## TiMoGeC₃ (P3m1, no. 156), on the lattice of TiMoSiC3
DFT (PBEsol) results
lowest q = 0 optical phonon frequency ν_opt (minus sign if imaginary): 58.34 cm-1

## Hf₄GeC₂S (P-6m2, no. 187)
rev-vdW-DF2 results
formation energy per atom: -1.24 eV/atom